With LDA, we obtain for rock-salt GaP (Fm-3m) (remark: doubtful: it includes the strain energy of another functional's geometry) a relative energy vs. the sphalerite-type polymorph of 349.4 meV per atom.